First-principles data

## ReMoS3Se (space group Pm), atomically thin sheet, layer count 1
DFT (PBE) results
remark: doubtful
work function: 4.61 eV

## Bi2Sb2SeTe5 (space group P1), Te_Sb^{×} (next to 1 Se and 5 Te), 30-atom supercell, elemental reference states
PET-OMat-S+D3(BJ) (machine-learned potential) results
defect formation energy: 0.77 eV

## LaGeSn (space group I-4m2), (100) surface plane, film 4.3 angstroms in thickness
DFT (PBE) results
surface energy: 0.62 J/m2

## PdSr2O3 (space group Immm)
GLLB-SC results
calculated smallest direct gap: 1.345 eV

## Ta2NbC3 (space group I4/mmm)
PET-MAD-S 1.6 (machine-learned potential) results
volume: 11.2 Å³/atom

## orthorhombic tridymite (silica) (space group C2221), (110) surface plane, film 4.4 angstroms in thickness
SevenNet-0 (machine-learned potential) results
surface energy: 0.54 J/m2
expt.: SiO2 (phase not stated): mean surface energy 0.287 J/m² (surface free energy in vacuo)

## MoVB4 (space group Pmmm), neutral vanadium-on-Mo antisite defect, 24-atom supercell, elemental reference states
DFT (r2SCAN) results
remark: doubtful: it includes the strain energy of another functional's geometry
defect formation energy: -1.62 eV

## Na3Cl2Br (space group P-6m2), (11-20) surface, 8.0 Å film
PBE+D3(BJ) results
ionization energy: 6.60 eV